Ba2CdHfO5 in Ima2
functional: r2SCAN
formation energy: -2.89 eV/atom

monoclinic manganese(II) arsenate (Mn3(AsO4)2) in P2_1/c, monoclinic
functional: r²SCAN+U
K0: 78 GPa

orthorhombic B2C4CrTi2V3 in Amm2, orthorhombic
functional: r2SCAN
V/N: 9.3 A^3/atom

Ca2FeTaO6 in P21/c
functional: r²SCAN+U
K0: 177 GPa